Computed values

the hcp Ru(0001) / 7 atomic planes of Ta-terminated rock-salt TaN(111) / 3 atomic planes of hcp Ru(0001) / fcc Cu(111) junction, listed from the bottom up, matched at 12:9:12:13 surface cells, strained by up to 1.4%, each crystal's close-packed rows turned from the last one's by 30° then 30° then 16° by PBEsol + Landauer transport (remark: the same calculation in r2SCAN missed its lab check on sharp joins of pure metals; an idealized interface; a lower structure may exist) -> RA 2.06 fΩ m², average electron reflection coefficient, incident from the bottom Ru 79.2 %, mean electron reflection probability for incidence from the upper Cu 67.8 %, G/A (Landauer) 0.3568 ×10¹⁵ S/m²
interstitial carbon near the 4H-SiC(112̄0)/SiO₂ interface, 4.7 Å deep in a-SiO₂ from interface 1, coordination 2 O + 1 Si (q = +2), 1 O + 2 Si (q = -2) by hybrid DFT (HSE06) (remark: one site in one model; a metastable level; includes a wider rearrangement of the stack; the defect moves or rebonds away from this site; not converged with the cell's size; this method missed its lab check; includes rebonding) -> vertical transition level for charge 0 to +1 above the VBM of 4H-SiC -0.09 eV, Franck-Condon shift in the final state of the 0 → +1 charge transition 0.74 eV, configuration-coordinate difference ΔQ between the +1 and 0 charge states 9.0 amu^½ Å